Computed values

| crystal | space group | system | theory | remark | result |
|---|---|---|---|---|---|
| the gas-phase ligand exchange ScHBr2 + BH3 → ScH2Br + BH2Br | - | - | collision-limit rate theory on PBE0-D3(BJ)//ωB97X-D3(BJ) | not checked against measurements; no saddle was found, and the real rate may be far lower; the pair may be trapped as a complex | log10 of an upper bound on the rate constant in cm³ molecule⁻¹ s⁻¹ (100 °C, high-pressure limit) -28.0; log10 of an upper bound on the rate constant in cm³ molecule⁻¹ s⁻¹ (200 °C, high-pressure limit) -23.8; log10 of an upper bound on the rate constant in cm³ molecule⁻¹ s⁻¹ (300 °C, high-pressure limit) -21.1; log10 of an upper bound on the rate constant in cm³ molecule⁻¹ s⁻¹ (400 °C, high-pressure limit) -19.2 |
| zirconium nitride | Fm-3m, cubic | Y diffusion via vacancies, occupying the Zr lattice site, associated with a missing Zr atom | r2SCAN meta-GGA | - | Bader charge of Y (in the lowest state) 1.80 e; magnetic moment of Y (in the lowest state) 0 μB; relaxation volume (in the lowest state) 0.9 Å³; shortest Y-N distance (in the lowest state) 2.35 Å |
| clean GaN(10-10) | - | C atom (in C5HF6O2; bonded to O and 2 C, and to N of the surface) of reacted hexafluoroacetylacetone (enol) (split into C5HF6O2 (on Ga and N) and H (on N)), 1.01 nm⁻² coverage | HSE06 ΔSCF on r²SCAN+rVV10 geometries | not checked against measurements; other products may be lower | core-level C 1s binding-energy shift (relative to C bonded to O and 2 C in gaseous Hhfac, 1.23, 1.43 and 1.54 Å from its heavy neighbours) -2.03 eV |
| initially clean amorphous Al2O3 with 14.4 O atoms per nm² replaced by S | - | periodic surface cell, 1.11 nm² in area | HSE06//r²SCAN+rVV10 | a rebuilt layer, which a real surface needn't reach; one patch of a glass that a learned potential made; the slab may be too thin | highest occupied level of the slab's upper half (relative to vacuum) -7.22 eV; lowest unoccupied level of the slab's upper half (relative to vacuum) -3.66 eV |
| zinc-blende Si0.5Ge0.5 | - | Ag atom occupying a Si lattice site, an ordered alloy, charge -2, spin 1/2, about C1 symmetry, nucleus: Ag with 4 Ge at 2.44 to 2.49 Å, part of the defect, 2.49 Å from the atom with the most spin | HSE06 hybrid DFT | transition-metal guests' couplings missed their lab check; the orbital term is left out, and may be large | axial ¹⁰⁷Ag hyperfine coupling b (A∥ = a + 2b) -14.9 MHz |
| F on O's site in amorphous InGaZnO4 | - | at an O site originally bonded to Zn at 1.97 Å, Ga at 2.01 Å, In at 2.11 Å, In at 2.54 Å | HISS | a learned potential made the glass; not checked against measurements; one site in one model | Fermi level, counted upwards from the conduction band minimum, at which the ion takes two electrons and parts into a neutral O vacancy and a distant ion (charge +1) 0.22 eV |
| film of HfO2 on nitrided-SiO2/Si(001) | - | added F atom (bonded to 1 Si at 1.60 Å; 0.9 Å into the amorphous SiO2 from the Si/SiO2 interface at the channel's lower face) at a Si dangling bond (backed by two Si and one O) with added F (charge 0; 0.2 Å into the amorphous SiO2 from the Si/SiO2 interface at the channel's lower face) in a stack | HSE06 ΔSCF | atoms' shifts narrowly missed their lab check; one small model of the interface | core-level F 1s binding energy (from the valence band maximum of Si, calibrated to one measured line) 685.35 eV |
| amorphous Ga-Zn oxide (Ga:Zn = 1:2) | - | Zn atom (bonded to 4 O; 3.77 Å from the defect) at interstitial H (charge +1; as a hydroxyl; nearest metals Zn at 2.3 Å, Zn at 2.4 Å, Ga at 2.5 Å, Zn at 2.8 Å and Zn at 3.0 Å) | r2SCAN meta-GGA | such values missed their lab check; a learned potential made the glass | quadrupole coupling C_Q of ⁶⁷Zn 21.5 MHz; field-gradient asymmetry η 0.31 |
| amorphous GaZnO_x (Ga/Zn = 2/1) | - | O atom (bonded to 2 Ga and 2 Zn at 1.87 to 2.14 Å), pristine, quenched model 7 | HSE06 on r²SCAN geometries | such values missed their lab check; a learned potential made the glass | quadrupole coupling C_Q of ¹⁷O 2.68 MHz |
| amorphous InGaO_x (In/Ga = 2/1) | - | Ga atom (with a share of the trapped electrons; neighbours O at 1.87, 1.95 and 1.97 Å; nearest metal In at 2.65 Å; 1.81 Å from the defect) at an O vacancy holding one H (charge -1; as H on metal; the missing O was bonded to 2 In and 1 Ga; nearest metals In at 1.6 Å, Ga at 1.8 Å, In at 2.2 Å, In at 3.5 Å and In at 3.5 Å) | LAK ΔSCF on r²SCAN geometries | not checked against measurements; a learned potential made the glass; it may ionize in a larger cell; metals trap two of the electrons, and in HSE06 such forms are almost never as stable as charge +1; without the cell's charged background, about 0.2 eV higher per unit of positive charge | core-level Ga 2p binding-energy shift (relative to its element's mean in the defect-free film) -0.51 eV |
| 4H-SiC | P63mc | Al on Si's site next to Sc on Si's site, 4H polytype, charge -1, spin 1/2, on the hexagonal site of Si and the quasi-cubic site of Si, about Cs symmetry, nucleus: Sc with 4 C at 2.09 to 2.17 Å, part of the defect, 2.14 Å from the atom with the most spin | PBEsol on HSE06 geometries | not checked against measurements; the sign means little, as η is near 1 | quadrupole coupling eQVzz/h of ⁴⁵Sc 11.9 MHz |
| β-gallium oxide | C2/m, monoclinic | Zr atom occupying a Ga lattice site paired with a Fe atom occupying a Ga lattice site, charge +1, spin 5/2, on the Ga site with 6 O at a mean 2.00 Å and the Ga site with 6 O at a mean 2.00 Å, about C1 symmetry, nucleus: Zr with 6 O at 2.01 to 2.17 Å, part of the defect, 3.13 Å from the atom with the most spin | PBEsol on HSE06 geometries | - | net spin on the atom (in its Voronoi cell) 0.007 electrons |
| gas-phase ligand exchange WH2Cp2 + Al(N(CH3)2)3 → WH(N(CH3)2)Cp2 + AlH(N(CH3)2)2 | - | - | ωB97M-V//ωB97X-D3(BJ) | not checked against measurements | activation enthalpy at 298 K (from separated reactants, singlet path) 106.8 kJ/mol |
| transition state of the gas-phase abstraction Cu(P(CH3)3)(acac) + CH3 → Cu(P(CH2)(CH3)2)(acac) + CH4 | - | doublet path; acac: acetylacetonate | ωB97X-D3(BJ) | - | C-H distance (breaking bond) 1.34 Å; C-H Mayer bond order (breaking bond) 0.50; C-H distance (forming bond) 1.35 Å; C-H Mayer bond order (forming bond) 0.54 |
| the gas-phase dissociative ionization e⁻ + GeCl3(OEt) → GeCl3⁺ + OEt + 2 e⁻ | - | - | CCSD(T)//ωB97X-D3(BJ) | not checked against measurements; a structure keeps a stray imaginary mode | thermochemical threshold energy at 0 K 12.29 eV |
| the reaction CH3O* → CH3* + O* on Al-terminated D023-ZrAl3(110) | - | - | RPBE//rev-vdW-DF2 | not checked against measurements | reaction energy (each species adsorbed separately) -0.88 eV |